- W2SSe3 in P-6m2, neutral Se-on-S antisite, 36-atom cell, from the pure elements: PET-MAD-S 1.6+D3(BJ) (machine-learned potential) formation energy E<sub>f</sub> 0.51 eV
- Sb4SSe5, neutral Se vacancy (site 1 of 3) in a sheet, 20-atom cell, from the pure elements: GGA-PBEsol formation energy E<sub>f</sub> 1.72 eV
- Hf<sub>2</sub>ZrSnO<sub>8</sub> in Fmm2, orthorhombic, neutral vacant O site (3-fold site), 24-site supercell, all Δμ = 0 relative to the elemental phases: SCAN (remark: doubtful: it includes the strain energy of another functional's geometry) formation energy E<sub>f</sub> 3.82 eV
- ordered GaTe<sub>0.25</sub>Se<sub>0.75</sub> in P3m1, trigonal, neutral vacant Se site (site 1 of 3), 32-site supercell, all Δμ = 0 relative to the elemental phases: vdW-DF-cx (remark: doubtful: it includes the strain energy of another functional's geometry) formation energy E<sub>f</sub> 3.00 eV
- face-centered cubic copper, neutral vacancy, 27-site supercell, all Δμ = 0 relative to the elemental phases: PBE+D3(BJ) (remark: doubtful: it includes the strain energy of another functional's geometry) formation energy E<sub>f</sub> 1.54 eV; vs observed: Cu (Fm-3m): vacancy formation energy = 1.28 eV (best value from quenching and positron annihilation)
- ZrSiC<sub>2</sub> in P3m1, trigonal, neutral vacant Zr site (site 2 of 3), 36-site supercell, all Δμ = 0 relative to the elemental phases: GGA-PBE formation energy E<sub>f</sub> 7.46 eV
- PbCd2SeTe2 in Cm, neutral Te vacancy (site 4 of 4), 36-atom cell, from the pure elements: rVV10 (remark: doubtful: it includes the strain energy of another functional's geometry) formation energy E<sub>f</sub> 1.50 eV
- TaWS3Te in P3m1, neutral W-on-S antisite (site 2 of 3), 24-atom cell, from the pure elements: optB88-vdW formation energy E<sub>f</sub> 4.54 eV
- In6Ga2PAs7 in Pm, neutral Li interstitial, 32-atom cell, from the pure elements: r2SCAN+D3(BJ)-ATM (remark: doubtful: it includes the strain energy of another functional's geometry) formation energy E<sub>f</sub> -0.12 eV
- Sn4SSeTe2 in P2/m, neutral S on the Se site (S_Se), -1.5% biaxial strain in the (001) plane of the ordered structure, 32-atom supercell, referenced to the pure elements: r²SCAN (remark: doubtful: it includes the strain energy of another functional's geometry) formation energy E<sub>f</sub> 0.07 eV
- BiSb<sub>3</sub>Se<sub>2</sub>Te<sub>4</sub> in Cm, monoclinic, neutral vacant Sb site (site 1 of 3), 30-site supercell, all Δμ = 0 relative to the elemental phases: PBE+D3 (remark: doubtful: it includes the strain energy of another functional's geometry) formation energy E<sub>f</sub> 1.56 eV
- Ba<sub>3</sub>ZrHf<sub>2</sub>O<sub>9</sub> in P4/mmm, tetragonal, neutral vacant Hf site, 30-site supercell, all Δμ = 0 relative to the elemental phases: MACE-MPA-0 (machine-learned potential) formation energy E<sub>f</sub> 16.13 eV